Calculated properties

* Co<sub>4</sub>Ni<sub>7</sub>Ir (space group P-1): r2SCAN d<sub>NN</sub>(Co–Co) 2.43 angstrom, minimum Co–Ni interatomic distance 2.43 angstrom, d<sub>NN</sub>(Ni–Ni) 2.43 angstrom, minimum Ni–Ir interatomic distance 2.50 angstrom
* YbNi2Sn (space group Fm-3m): r2SCAN minimum Ni–Sn interatomic distance 2.77 angstrom, minimum Yb–Ni interatomic distance 2.77 angstrom
* Te<sub>2</sub>Se (space group P6<sub>3</sub>/mmc): r2SCAN+rVV10 d<sub>NN</sub>(Te–Te) 3.02 angstrom, minimum Te–Se interatomic distance 3.09 angstrom
* Sc<sub>2</sub>GeTe (space group R3m): r2SCAN minimum Sc–Ge interatomic distance 2.71 angstrom, minimum Sc–Te interatomic distance 3.01 angstrom
* Zr3Al3N (space group Fd-3m): r2SCAN minimum Zr–N interatomic distance 2.29 angstrom, d<sub>NN</sub>(Al–Al) 2.66 angstrom
* Sc<sub>2</sub>MgPd<sub>4</sub>Ga (space group P4/mmm): r2SCAN minimum Pd–Ga interatomic distance 2.75 angstrom, minimum Sc–Pd interatomic distance 2.75 angstrom, minimum Mg–Pd interatomic distance 2.79 angstrom
* TiNi<sub>3</sub>Zn<sub>2</sub> (space group P4/mmm): r2SCAN minimum Ni–Zn interatomic distance 2.48 angstrom, minimum Ti–Ni interatomic distance 2.60 angstrom
* BaPdBi<sub>3</sub> (space group Pmn2<sub>1</sub>): r2SCAN+rVV10 minimum Pd–Bi interatomic distance 2.71 angstrom, minimum Ba–Pd interatomic distance 3.41 angstrom